Computed values

DFT (r2SCAN) run on Cu2SnO2 (space group C2/c), on the lattice of Cu2PbO2 finished: mean NN distance = 1.931 Å, mean bond length between the Sn site and its 4 nearest neighbours = 2.303 Å
DFT (r2SCAN) run on HfC2 (space group P6/mmm) finished: mean NN distance = 2.067 Å, lattice parameter a = 3.239 Å, c = 3.195 Å, mean bond length between the C site and its 3 nearest neighbours = 1.870 Å